Calculated properties

compound & space group & system & functional & remark & result & expt. \\
\hline
Ca2CdO3 & P-3m1 & - & PBEsol+D3(BJ) & - & calculated smallest direct gap 2.827 eV & - \\
K2Al3 & #139 & - & GW (G0W0@PBE) & - & calculated smallest direct gap 0.874 eV & - \\
LaInTeSe & Pm & - & GGA-PBEsol & doubtful: the gap is so narrow that the bands may be crossed or inverted & calculated smallest direct gap 0.232 eV & - \\
Zn2LaBiO6 & #148 & - & N12 & - & calculated smallest direct gap 2.098 eV & - \\
CaSbO3 & #148 & - & HSE & - & calculated smallest direct gap 3.087 eV; optical transition energy (median) 7.485 eV & - \\
BaLuTe2F & P4/mmm & - & TASK & - & calculated smallest direct gap 2.026 eV & - \\
BaSeI & #71 & - & TASK & - & calculated smallest direct gap 3.147 eV & - \\
chalcopyrite cadmium germanium diphosphide & - & - & HSEsol & - & calculated smallest direct gap 1.601 eV & band gap = 1.8 eV (0 K) \\
Li2Sc2SiS6 & #9 & - & RS-DDH & - & calculated smallest direct gap 4.245 eV & - \\
GeSb4S7 & #164 & - & r2SCAN+rVV10 & - & calculated smallest direct gap 0.548 eV & - \\
Mg4HgPbSe4Te2 & #8 & (010)-plane biaxial strain: +3%, cell clamped out of plane & DD-RSH-CAM & - & calculated smallest direct gap 2.222 eV & - \\
GeCl2F & #139 & - & AM05 & - & calculated smallest direct gap 0.964 eV & - \\
AgInSe2 (silver indium diselenide) & #84 & ε = +1% along [100], all other strain components zero & vdW-DF2 & - & calculated smallest direct gap 2.462 eV & unstrained AgInSe2 (I-42d): band gap = 1.23 eV (approximate) \\
ordered GaTe0.5S0.5 & #164 & [1-100] axis strained uniaxially by +1.6% & B1WC & - & calculated smallest direct gap 0.715 eV & - \\
Au2ZnGeSe4 & #31 & - & GW (G0W0@r2SCAN) & - & calculated smallest direct gap 1.388 eV & - \\
MgHg4Se2Te3 & #119 & - & B3LYP & - & calculated smallest direct gap 0.510 eV & - \\
Pb4Nb2O9 & #176 & - & vdW-DF-C09 & - & calculated smallest direct gap 2.683 eV & - \\
alpha-CF4 & C2/c & at 1.5 GPa & HSE06+D3 & - & calculated smallest direct gap 12.25 eV & - \\
C3Cl3N3 & C2/c & at 8 GPa & DD-r2SCANH & - & calculated smallest direct gap 5.964 eV & - \\
rhombohedral Lu6MoO12 & #148 & with the lattice vectors of Y6MoO12 & rMS-RPBEl & - & calculated smallest direct gap 2.504 eV & - \\
CsB3S5 & #1 & [100] axis strained uniaxially by +3% & optB88-vdW & - & calculated smallest direct gap 2.600 eV & - \\
In3Ga2PAs4 & #8 & - & HSE & - & calculated smallest direct gap 0.834 eV & - \\
Tl2SnI6 & #225 & - & HSE & - & calculated smallest direct gap 0.589 eV & - \\
Cu2HfSSe2 & #12 & [010] axis strained uniaxially by -1.2% & r²SCAN & - & calculated smallest direct gap 0.817 eV & - \\
Bi3SbSeTe5 & R3m & at 1 GPa & r2SCAN+D3(BJ) & - & calculated smallest direct gap 0.501 eV & - \\
CaSiCl6 & #148 & - & HSE & - & calculated smallest direct gap 4.989 eV; harmonic average of the effective mass of holes over crystal directions 4.718 m_0 & - \\
PbGa2Se2Te2 & Cccm & on the lattice of BaGa2Se2Te2 & HISS & - & calculated smallest direct gap 2.227 eV & - \\
Ag2HgGeS2Te2 & #39 & - & GGA-PBEsol & doubtful: the gap is so narrow that the bands may be crossed or inverted & calculated smallest direct gap 0.052 eV & - \\
CdTe (cadmium(II) telluride) & #136 & - & MVS & - & calculated smallest direct gap 2.431 eV & CdTe (zinc blende, F-43m): band gap = 1.47 eV (298 K) \\
SnZnSe2 & - & freestanding sheet & HSE06@PBE & - & calculated smallest direct gap 2.242 eV & - \\
TiSnPtS6 & #163 & - & sX-LDA & - & calculated smallest direct gap 1.412 eV & - \\
La2O3 (lanthanum(III) oxide) & #62 & (100)-plane biaxial strain: +1%, cell clamped out of plane & PBE0 & - & calculated smallest direct gap 4.834 eV & La2O3 (C-form, Ia-3): optical gap = 5.6 eV (film, onset of strong absorption, UV absorption edge) \\